DFT results

gas-phase ion-pair formation e⁻ + GaMePh → GaMe⁺ + Ph⁻ + e⁻ by r²SCAN-D4//ωB97X-D3(BJ) (remark: not checked against measurements) -> 0 K thermochemical limit for the reaction 8.72 eV
standard-density a-SiO2 network prepared by the bond-switch technique, reaction Si-O + HF → Si-F + H-O of one molecule with one Si-O bond, attack on the Si of an SiO4 unit at one 1.64 Å bond chosen for a low saddle point, leaving O shared by 2 Si with a bridging angle of 129° by r²SCAN+rVV10 (remark: this method missed its lab check on reaction energies; the glass is a bond-switching model) -> ΔrG at 25 °C and gas partial pressures of 1 bar each 0.15 eV, ΔrG at 400 °C and gas partial pressures of 1 bar each 0.69 eV, ΔrG at 900 °C and gas partial pressures of 1 bar each 1.39 eV
dissociation of Mo(HI)N* into MoN* and HI* on Mo/N-terminated β-Mo2N(001) by RPBE//rev-vdW-DF2 -> intrinsic activation energy of the surface step, from the adsorbed reactant 0.46 eV
the reaction cyclo[C(C(C)(CH2))CCHC(CH2)CHCH]* → cyclo[C(C(C)(CH2))CCC(CH2)CHCH]* + H* on Ru(10-15) by harmonic transition-state theory on rev-vdW-DF2 (remark: this method missed its lab check on barriers) -> log10(k1/s⁻¹), forward step, T = 200 °C 9.6, log10(k1/s⁻¹), forward step, T = 300 °C 10.3, log10(k1/s⁻¹), forward step, T = 400 °C 10.7, log10 of the reverse rate constant in s⁻¹ at 300 °C, per site at unit coverages 7.2